1. CdZn5STe5 (P3m1, No. 156): Stillinger-Weber (force field) lowest optical phonon frequency at Γ (imaginary shown as negative) 29.33 cm⁻¹
2. Na2FeO4 (Cmcm), -1.6% biaxial strain in the (001) plane: PBE lowest optical phonon frequency at Γ (imaginary shown as negative) -36.27 cm⁻¹
3. FePtGe2 (P2_1, No. 4): PET-OMat-S (machine-learned potential) lowest optical phonon frequency at Γ (imaginary shown as negative) 74.98 cm⁻¹
4. MgZnO2 (R-3m), +1.5% uniaxial strain along [0001]: PBE lowest optical phonon frequency at Γ (imaginary shown as negative) 143.4 cm⁻¹, average high-frequency dielectric constant 4.090
5. chromium(III) bromide (CrBr3), 2D slab: LDA lowest optical phonon frequency at Γ (imaginary shown as negative) 69.48 cm⁻¹
6. TiSiC2 (R3m, No. 160), (0001) in-plane biaxial strain of +2%, no out-of-plane cell relaxation: r2SCAN lowest optical phonon frequency at Γ (imaginary shown as negative) 188.6 cm⁻¹, average high-frequency dielectric constant 11.52, directionally averaged long-wavelength refractive index 3.394
7. vanadium disilicide (VSi2) (I4/mmm, No. 139): PBEsol lowest optical phonon frequency at Γ (imaginary shown as negative) 307.5 cm⁻¹
8. KNbO3 (Pm-3m): MACE-MPA-0 (machine-learned potential) lowest optical phonon frequency at Γ (imaginary shown as negative) -217.9 cm⁻¹
9. delta1-molybdenum mononitride, +1.6% (0001) biaxial strain: r2SCAN lowest optical phonon frequency at Γ (imaginary shown as negative) 470.9 cm⁻¹
10. Ti2Nb3ZrN6 (P3m1, No. 156): SevenNet-l3i5 (machine-learned potential) lowest optical phonon frequency at Γ (imaginary shown as negative) 66.59 cm⁻¹
11. Mg3Sb2P4 (P-43m, No. 215): MACE-MPA-0 (machine-learned potential) lowest optical phonon frequency at Γ (imaginary shown as negative) 91.16 cm⁻¹
12. Sc5AlN6 (C2/m, No. 12): PET-OMAD-S+D3(BJ) (machine-learned potential) lowest optical phonon frequency at Γ (imaginary shown as negative) 187.1 cm⁻¹
13. ordered Ba0.5Ca0.5TiO3 (R3m, No. 160): SevenNet-l3i5+D3(BJ) (machine-learned potential) lowest optical phonon frequency at Γ (imaginary shown as negative) -121.4 cm⁻¹
14. WAl3 (I4/mmm): PBE lowest optical phonon frequency at Γ (imaginary shown as negative) 182.3 cm⁻¹
15. orthorhombic germanium monosulfide, +3.6% (100) biaxial strain: rev-vdW-DF2 lowest optical phonon frequency at Γ (imaginary shown as negative) 50.83 cm⁻¹
16. Li2Ag (P6/mmm, No. 191): PBEsol lowest optical phonon frequency at Γ (imaginary shown as negative) -75.44 cm⁻¹